We ran HSE on a complex of tungsten substituting for hafnium and a vacant oxygen site in HfZrO4 (Pc) (an ordered alloy) (remark: some electrons of W_Hf–v_O(-4) may be the host's own) and found that its magnetic moment (q = -4) is 0 μB.
When In on Hf's site next to Si on Hf's site in monoclinic HfO2 (P21/c) is calculated with HSE (remark: some electrons of In_Hf–Si_Hf(-3) may be the host's own), the magnetic moment (q = -3) is 0 μB.
We ran HSE on a complex of iron substituting for gallium and the fluorine interstitial in wurtzite GaN (P63mc) (remark: Fe_Ga–F_i(+1) can rearrange into a lower defect; Fe_Ga–F_i can rearrange into a lower defect) and found that its magnetic moment (q = +1) is 3 μB.
We ran HSE on a complex of hafnium substituting for aluminum and silicon substituting for aluminum in 2H-AlN and found that its magnetic moment (q = +2) is 0 μB, its magnetic moment (q = +1) is 1 μB, its magnetic moment (q = 0) is 0 μB and its magnetic moment (q = -1) is 1 μB.
We ran HSE on a complex of gallium substituting for zirconium and hafnium substituting for zirconium in monoclinic ZrO2 (remark: the host may rearrange around Ga_Zr–Hf_Zr(+2); another spin is within 0.1 eV) and found that its magnetic moment (q = +2) is 3 μB.
When a complex of aluminum substituting for silicon and carbon substituting for nitrogen in beta-Si3N4 is calculated with HSE, the magnetic moment (q = +1) is 1 μB, the magnetic moment (q = 0) is 0 μB, the magnetic moment (q = -1) is 1 μB and the magnetic moment (q = -2) is 0 μB.
We ran HSE on a complex of silicon substituting for gallium and a vacant indium site in InGaZnO4 (P2/m) (an ordered alloy) (remark: Si_Ga–v_In(+2) can rearrange into a lower defect; the host may rearrange around Si_Ga–v_In(+2); a lower state of Si_Ga–v_In(+2) may be missing; Si_Ga–v_In can rearrange into a lower defect) and found that its magnetic moment (q = +2) is 2 μB.
We ran HSE on a complex of gallium substituting for silicon and magnesium substituting for silicon in 4H-SiC (P63mc) (remark: another spin is within 0.1 eV) and found that its magnetic moment (q = -1) is 2 μB.
We ran HSE on C on Si's site next to Sn on Si's site in diamond cubic Si (Fd-3m) and found that its magnetic moment (q = 0) is 0 μB.
We ran HSE on a complex of zirconium substituting for silicon and a vacant silicon site in low quartz (SiO2) (remark: a lower state of Zr_Si–v_Si(+1) may be missing; Zr_Si–v_Si can rearrange into a lower defect) and found that its magnetic moment (q = +1) is 1 μB.
We ran HSE on a complex of indium substituting for gallium and tin substituting for gallium in zinc blende GaAs and found that its magnetic moment (q = +1) is 0 μB.
When a complex of indium substituting for zinc and the hydrogen interstitial in wurtzite ZnO (P63mc) is calculated with HSE, the magnetic moment (q = +2) is 0 μB and the magnetic moment (q = 0) is 0 μB.
We ran HSE on a complex of lithium substituting for gallium and the hydrogen interstitial in beta-Ga2O3 (C2/m) (remark: the host may rearrange around Li_Ga–H_i(+2)) and found that its magnetic moment (q = +2) is 1 μB.
We ran HSE on a complex of carbon substituting for oxygen and the copper interstitial in sapphire (Al2O3) (remark: a level of C_O–Cu_i may be missing) and found that its magnetic moment (q = 0) is 1 μB and its magnetic moment (q = -1) is 0 μB.
When N on O's site next to interstitial H in anatase TiO2 (I41/amd) is calculated with HSE (remark: the host may rearrange around N_O–H_i(+8); N_O–H_i(+8) may not be converged), the magnetic moment (q = +8) is 0 μB.
We ran HSE on a complex of nitrogen substituting for oxygen and sodium substituting for magnesium in MgO (Fm-3m) and found that its magnetic moment (q = +3) is 1 μB, its magnetic moment (q = 0) is 2 μB, its magnetic moment (q = -1) is 1 μB and its magnetic moment (q = -2) is 0 μB.
We ran HSE on a complex of indium substituting for cadmium and a vacant tellurium site in sphalerite-type CdTe and found that its magnetic moment (q = +3) is 0 μB, its magnetic moment (q = +1) is 0 μB and its magnetic moment (q = -1) is 0 μB.
When a vacant aluminum site in zinc blende AlAs (F-43m) is calculated with HSE (remark: v_Al(+1) can rearrange into a lower defect; v_Al can rearrange into a lower defect; another spin is within 0.1 eV), the magnetic moment (q = +1) is 0 μB.
We ran HSE on Ca on La's site next to a vacancy of O in rhombohedral LaAlO3 (R-3c) and found that its magnetic moment (q = +2) is 1 μB, its magnetic moment (q = +1) is 0 μB, its magnetic moment (q = 0) is 1 μB and its magnetic moment (q = -1) is 0 μB.
We ran HSE on a complex of boron substituting for silicon and the fluorine interstitial in zinc blende SiGe (an ordered alloy) (remark: B_Si–F_i(0) can rearrange into a lower defect; B_Si–F_i can rearrange into a lower defect) and found that its magnetic moment (q = 0) is 0 μB.